{"compound": "Cd3V2O8", "space_group": "C2/m", "method": "r2SCAN+U", "shear modulus [GPa]": 40, "Young's modulus [GPa]": 107}
{"compound": "Y₄IrTe", "space_group": "#62", "method": "r2SCAN meta-GGA", "shear modulus [GPa]": 31, "Young's modulus [GPa]": 80}
{"compound": "Ga₄SnSb₂S", "space_group": "#121", "method": "r2SCAN+rVV10", "shear modulus [GPa]": 33, "Young's modulus [GPa]": 81}
{"compound": "Sn₄As₃", "space_group": "#166", "method": "r2SCAN+rVV10", "shear modulus [GPa]": 37, "Young's modulus [GPa]": 91}
{"compound": "Zr₂NiAl₃", "space_group": "#166", "method": "DFT (PBEsol)", "shear modulus [GPa]": 81, "Young's modulus [GPa]": 202}
{"compound": "HgBeSi₂N₄", "space_group": "#82", "method": "r2SCAN meta-GGA", "shear modulus [GPa]": 116, "Young's modulus [GPa]": 291}
{"compound": "ordered In₀.₅Al₀.₅N", "space_group": "#26", "method": "r2SCAN meta-GGA", "shear modulus [GPa]": 85, "Young's modulus [GPa]": 220}
{"compound": "ZnCrN2", "space_group": "Pna21", "method": "r2SCAN meta-GGA", "shear modulus [GPa]": 71, "Young's modulus [GPa]": 188}
{"compound": "Bi₇O₅F₁₁", "space_group": "#5", "method": "r2SCAN meta-GGA", "shear modulus [GPa]": 31, "Young's modulus [GPa]": 81}
{"compound": "Th₂BI₂", "space_group": "#166", "method": "r2SCAN+rVV10", "shear modulus [GPa]": 21, "Young's modulus [GPa]": 52}
{"compound": "Rh₃In", "space_group": "#194", "method": "r2SCAN meta-GGA", "shear modulus [GPa]": 75, "Young's modulus [GPa]": 200}
{"compound": "Zr3Rh", "space_group": "I-42m", "system": "no spin", "method": "r2SCAN meta-GGA", "shear modulus [GPa]": 14.4, "Young's modulus [GPa]": 41.5}
{"compound": "Mo2TeSe3", "space_group": "Pbcm", "method": "r2SCAN+rVV10", "shear modulus [GPa]": 32, "Young's modulus [GPa]": 77}
{"compound": "Ge8Se7S", "space_group": "P-1", "method": "r2SCAN+rVV10", "shear modulus [GPa]": 20, "Young's modulus [GPa]": 50}
{"compound": "La₂WN₃", "space_group": "#71", "method": "r2SCAN meta-GGA", "shear modulus [GPa]": 83, "Young's modulus [GPa]": 211}
{"compound": "Au₄GeO₄", "space_group": "#86", "method": "r2SCAN meta-GGA", "shear modulus [GPa]": 11, "Young's modulus [GPa]": 32}